DFT results

## bare Ru(0001) versus amorphous Si3N4 with 4.3 NH2 and 4.3 NH per nm², initial uptake of bis(ethylcyclopentadienyl)ruthenium after the inhibitor hexamethyldisilazane (100 Pa; a full layer wherever it stays), precursor at 10 Pa
transition-state theory on r²SCAN+rVV10 (no better than guessing on published processes) results
remark: this method missed its lab check on sticking probabilities; first steps on ideal surfaces, not a film's selectivity; one patch of a glass that a learned potential made; the slab has a lower form; this approach missed its lab check on selectivity; uptake on Ru(0001) is rough; uptake on Si3N4 is rough
orders of magnitude by which uptake on Ru(0001) is faster than on Si3N4 at 150 °C: 19.3
orders of magnitude by which uptake on Ru(0001) is faster than on Si3N4 at 250 °C: 15.6
orders of magnitude by which uptake on Ru(0001) is faster than on Si3N4 at 350 °C: 13.1